{"formula": "K3AgCrSeO8", "sg": "P3m1, #156", "xc": "DFT (PBE)", "highest Γ-point phonon frequency of the simulation cell [cm-1]": 951.7}
{"formula": "ordered Ge0.25Si0.75C", "sg": "P3m1, #156", "xc": "SevenNet-0 (machine-learned potential)", "ΔE_mix vs. P3m1 Ge5Si3 and P3m1 C5Si3 [meV per atom]": -142.6}
{"formula": "ordered Mg0.5Zn0.5SiO3", "sg": "R3, #146", "xc": "SevenNet-0 (machine-learned potential)", "formation energy [eV/atom]": -2.45}
{"formula": "Ta2Nb3N5", "sg": "C2", "case": "As substituting for N (site 1 of 3), 10% As", "xc": "DFT (r2SCAN)", "a [Å]": 10.77, "unit-cell parameter b [Å]": 5.212, "length of lattice vector c [Å]": 4.211, "⟨d⟩ from the doped site to its 6 NNs [Å]": 2.408, "relative change in mean atomic volume [%]": 6.369}
{"formula": "SnCdTe2(11-20) surface", "sg": "R-3m, #166", "case": "6.5 Å thick", "xc": "DFT (PBE)", "work function φ [eV]": 4.48}
{"formula": "ordered W0.5Mo0.5S2", "sg": "P-6m2, #187", "case": "V(Mo) (q = 0) defect, calculated in a cell of 24 atoms", "xc": "r²SCAN0", "remark": "doubtful: the moment doesn't fit the electron count, so bands are partly filled on this k-mesh", "calculated HOMO-LUMO energy gap ΔEHL [eV]": 0.000, "net magnetic moment of the simulation cell (spin only) [μB]": 1.5, "largest local magnetic moment (spin contribution) [μB]": 0.193}
{"formula": "CuAl2-type Zr2Ni", "case": "Fe(Ni) defect, site fraction 1/8", "xc": "DFT (PBEsol)", "electronic density of states near the Fermi level (within about 0.4 eV) [states/eV per atom]": 1.209}
{"formula": "CsCl(110) surface", "sg": "Pm-3m, #221", "case": "11.2 Å thick", "xc": "DFT (LDA)", "CBM depth below vacuum [eV]": 1.13}
{"formula": "1T-TiSe2", "sg": "P-3m1, #164", "case": "two-dimensional (2D) nanosheet, 4 layers thick", "xc": "PBE+D2", "energy of cleavage [J m-2]": 0.33}
{"formula": "TiSnO4(100) surface", "sg": "Cmmm, #65", "case": "10.0 Å thick", "xc": "rev-vdW-DF2", "remark": "doubtful: it includes the strain energy of another functional's geometry", "surface energy per unit area [J m-2]": 1.33}
{"formula": "ordered Ge0.5Si0.5O2(010) surface", "sg": "P21/c, #14", "case": "6.6 Å thick", "xc": "DFT (PBE)", "mean NN distance [Å]": 1.773, "distance between the top and bottom atomic planes of the slab [Å]": 6.256, "shortest interatomic distance [Å]": 1.714}
{"formula": "BiTaTe4(100) surface", "sg": "Pmn21, #31", "case": "7.8 Å thick", "xc": "DFT (PBEsol)", "calculated direct band gap [eV]": 0.559}
{"formula": "AgAu7Zn8", "sg": "Pm-3m, #221", "xc": "DFT (PBE)", "electronic density of states near the Fermi level (within about 0.4 eV) [states/eV per atom]": 0.238, "ΔE_mix vs. Pm-3m AgZn and Pm-3m AuZn [meV per atom]": -2.613}
{"formula": "YGa2N3", "sg": "P3m1, #156", "case": "Zn(Ga) defect (site 2 of 2), site fraction 1/8", "xc": "WC", "remark": "doubtful: it includes the strain energy of another functional's geometry", "substitution energy E_sub [eV]": 2.16}
{"formula": "cubic AlP(110) surface", "case": "5.8 Å thick", "xc": "DFT (PBE)", "mean NN distance [Å]": 2.353, "distance between the top and bottom atomic planes of the slab [Å]": 4.257, "shortest interatomic distance [Å]": 2.334}
{"formula": "ordered AlSb0.25As0.75", "sg": "P-43m, #215", "xc": "SevenNet-0 (machine-learned potential)", "formation energy [eV/atom]": -0.41}
{"formula": "Sb2STe2", "sg": "R3m, #160", "xc": "PBE+D3(BJ)", "average volume per atom [Å³/atom]": 28.3}
{"formula": "Ni", "case": "Mn(Ni) defect, site fraction 1/27", "xc": "DFT (PBE)", "electronic density of states near the Fermi level (within about 0.4 eV) [states/eV per atom]": 1.457, "spin polarization around the Fermi energy [%]": -61.39, "net magnetic moment of the simulation cell (spin only) [μB]": 19.91, "largest local magnetic moment (spin contribution) [μB]": 3.193}
{"formula": "Ba2InBi", "sg": "Amm2, #38", "xc": "DFT (PBE)", "a [Å]": 4.893, "unit-cell parameter b [Å]": 5.321, "length of lattice vector c [Å]": 12.98, "theoretical density [g/cc]": 5.880, "mean NN distance [Å]": 3.431, "shortest interatomic distance [Å]": 3.175}
{"formula": "MoPt2(001) surface", "sg": "Immm, #71", "case": "16.5 Å thick", "xc": "DFT (PBE)", "work function φ [eV]": 5.38}
{"formula": "Ru4Cu3Al3(100) surface", "sg": "C2/m, #12", "case": "21.8 Å thick", "xc": "PET-OMat-S (machine-learned potential)", "surface energy per unit area [J m-2]": 1.38}
{"formula": "Ga5As3Sb2", "sg": "Cm", "case": "(010) surface, 4.2 Å film", "xc": "SCAN", "ionization potential (IP) [eV]": 5.21}
{"formula": "ordered In0.5Al0.5P0.5Sb0.5(11-20) surface", "sg": "R3m, #160", "case": "8.4 Å thick", "xc": "MACE-MPA-0 (machine-learned potential)", "surface energy per unit area [J m-2]": 0.27}
{"formula": "WMo2VSO7", "sg": "Cm, #8", "xc": "DFT (r2SCAN)", "remark": "doubtful: it includes the strain energy of another functional's geometry", "formation energy [eV/atom]": -1.92}
{"formula": "ilmenite-type MnNiO3", "case": "V(Mn) (q = 0) defect, calculated in a cell of 40 atoms", "xc": "HSEsol", "calculated HOMO-LUMO energy gap ΔEHL [eV]": 1.334, "net magnetic moment of the simulation cell (spin only) [μB]": 7, "largest local magnetic moment (spin contribution) [μB]": 2.592}
{"formula": "ZrPbPBr", "sg": "Pmn21", "case": "sheet, 2 layers", "xc": "PBE+D3(BJ)", "electronic density of states near the Fermi level (within about 0.2 eV) [states/eV per atom]": 0.427}
{"formula": "ZrTiS2Se2", "sg": "Pm", "case": "sheet, 1 layer", "xc": "PBE+D3(BJ)", "energy of cleavage [J m-2]": 0.48}
{"formula": "ordered GeSe0.5S0.5", "sg": "Pm, #6", "xc": "rev-vdW-DF2", "ΔE_mix vs. R3m GeSe and R3m GeS [meV per atom]": 6.671}
{"formula": "stishovite (SiO2)", "sg": "P42/mnm", "case": "(100) surface, 12.7 Å film", "xc": "PBE+D3", "CBM depth below vacuum [eV]": 3.92, "lab value": "SiO2 (phase not stated): electron affinity 0.9 eV"}
{"formula": "FeIrAl2(110) surface", "sg": "Fm-3m, #225", "case": "8.3 Å thick", "xc": "vdW-DF-cx", "work function φ [eV]": 4.72}
{"formula": "AlN", "case": "C(N) defect, site fraction 1/18", "xc": "DFT (PBEsol)", "remark": "doubtful", "net magnetic moment of the simulation cell (spin only) [μB]": 1}
{"formula": "CuPt-ordered Ga0.5Al0.5As(11-20) surface", "case": "16.1 Å thick", "xc": "DFT (PBE)", "CBM depth below vacuum [eV]": 4.18}